Computed values

| Formula | Space group | System | Theory | EA [eV] | observed |
|---|---|---|---|---|---|
| HfZrN<sub>2</sub>Cl<sub>2</sub> | C2/m, monoclinic | 2D form, 2 layers | rev-vdW-DF2 | 4.8 | - |
| cristobalite-type germanium dioxide(100) surface | P4<sub>1</sub>2<sub>1</sub>2, tetragonal | 5.0 Å film | PBEsol+D3(BJ) | 4.8 | - |
| GaAlP<sub>2</sub>(11-20) surface | P3m1, trigonal | 7.8 Å film | HSE06@PBE | 3.6 | - |
| stishovite (SiO2) | P42/mnm | (110) surface, 11.9 Å film | PBEsol | 4.0 | SiO2 (amorphous): electron affinity = 0.9 eV (300 K, approximate) |
| MgSn<sub>2</sub>O<sub>3</sub> | Cmme, orthorhombic | 2D form, 1 layer | r²SCAN+D3(BJ) | 2.6 | - |
| B<sub>4</sub>N<sub>3</sub>P(11-20) surface | P3m1, trigonal | 4.0 Å film | r2SCAN | 4.7 | - |
| Ge<sub>4</sub>Te<sub>3</sub>Se | - | 2D form | PBE | 3.4 | - |
| GaAlSb<sub>2</sub>(11-20) surface | R3m, rhombohedral | 8.8 Å film | PBE0@PBE | 3.4 | - |